{"compound": "amorphous SiO2 with 4.1 F per nm²", "system": "reaction F* + aniline → NHPh* + HF, 1.45 nm² cell, gas at 10 Pa", "method": "transition-state theory on rev-vdW-DF2//r2SCAN+rVV10", "remark": "this method missed its lab check on sticking probabilities; one patch of a glass that a learned potential made; the slab has a lower form", "k_B T² d ln k/dT for the reaction from the adsorbed state at 250 °C [eV]": 1.24, "log10 of the surface reaction rate constant relative to the adsorbed state, k in s⁻¹, T = 250 °C": -0.2, "log10 of the reverse rate constant in s⁻¹ at 250 °C": 8.5, "log10 of the probability of reaction per gas-surface collision at 250 °C": -12.6}